DFT results

Ca$_2$AlSi [Amm2] was studied in PET-MAD-S 1.6 (machine-learned potential), where its bulk modulus K equals 45 GPa.

BN [F$\bar{4}$3m] was studied in AFQMC, where its bulk modulus K equals 389 GPa. As measured, it has a bulk modulus of 369 GPa (cubic).

Within PET-OMAD-S+D3(BJ) (machine-learned potential), Na$_2$HgBrCl$_3$ [Amm2] is found to have a bulk modulus K of 21 GPa.

Within PET-OMAD-S (machine-learned potential), CaZn2GaAl [I-4m2] is found to have a bulk modulus K of 62 GPa.

TiV$_2$C$_2$ [Immm] was studied in PET-OMAD-S (machine-learned potential), where its bulk modulus K equals 205 GPa.

Within DFT-PBEsol, MgZn4S3Se2 [R3m] is found to have a bulk modulus K of 67 GPa.

KAsS$_2$ [P$\bar{3}$m1] was studied in hybrid DFT (HSE06), where its bulk modulus K equals 49 GPa.

Hg$_3$S$_2$Se [Pmn2$_1$] was studied in Stillinger-Weber (force field), where its bulk modulus K equals 62 GPa.

Ga$_3$B$_2$Bi$_5$ [I$\bar{4}$m2] was studied in DFT-PBEsol, where its bulk modulus K equals 53 GPa.

Within DFT-PBEsol, RuCo$_2$GeSi$_2$ [P4mm] is found to have a bulk modulus K of 204 GPa.

Ni$_2$PtAu$_9$ [C2/m] was studied in DFT-PBEsol, where its bulk modulus K equals 187 GPa.

YSc2InN [P4/mmm] was studied in PET-MAD-S 1.6 (machine-learned potential), where its bulk modulus K equals 86 GPa.

Within PET-MAD-S 1.6 (machine-learned potential), SrGeBr [R$\bar{3}$m] is found to have a bulk modulus K of 19 GPa.

Within MACE-MPA-0 (machine-learned potential), SrPt2GeAl [I-4m2] is found to have a bulk modulus K of 86 GPa.

Within rVV10, SnWMoSe$_6$ [Cm] is found to have a bulk modulus K of 35 GPa.

CaGe2AsP [P2/m] was studied in rVV10, where its bulk modulus K equals 46 GPa.

BeGaB [F-43m] was studied in AM05, where its bulk modulus K equals 146 GPa.

Within PET-OMAD-S (machine-learned potential), In$_2$HfO$_5$ [Cmcm] is found to have a bulk modulus K of 156 GPa.

Within DFT-PBEsol, YSbO$_3$ [R3m] is found to have a bulk modulus K of 70 GPa.

In$_7$SnPb [P312] was studied in DFT-PBEsol, where its bulk modulus K equals 47 GPa.

LiYPtSi [F-43m] was studied in DFT-PBEsol, where its bulk modulus K equals 116 GPa.

Cs$_2$Li$_4$BrCl$_5$ [I$\bar{4}$2m] was studied in HISS+SOC, where its bulk modulus K equals 22 GPa.

TlMgAlI$_2$Br$_4$ [C2] was studied in DFT-PBEsol, where its bulk modulus K equals 19 GPa.

Within PET-OMat-S (machine-learned potential), MnHfF$_6$ [P$\bar{1}$] is found to have a bulk modulus K of 61 GPa.

Within DFT-PBEsol, TlIn$_4$I$_4$Br [Immm] is found to have a bulk modulus K of 18 GPa.

Within PET-OMat-S (machine-learned potential), TiTaMoIr [F-43m] is found to have a bulk modulus K of 225 GPa.

Within DFT (r2SCAN), MgFeGa [I4mm] (remark: not the ground state; doubtful) is found to have a bulk modulus K of 54 GPa.

Within DFT-PBEsol, Y$_2$RhGa$_3$ [Cm] is found to have a bulk modulus K of 96 GPa.

Mo$_4$Si$_2$CN [P$\bar{3}$m1] was studied in PET-OMat-S (machine-learned potential), where its bulk modulus K equals 221 GPa.

ordered Ti$_{0.2}$Zr$_{0.8}$ [I4/m] was studied in hybrid DFT (HSE06), where its bulk modulus K equals 94 GPa.

ZrNbMo [P3m1] was studied in DFT-PBEsol, where its bulk modulus K equals 163 GPa.

RbKCdTe2 [I-4m2] was studied in PET-MAD-S 1.6+D3(BJ) (machine-learned potential), where its bulk modulus K equals 17 GPa.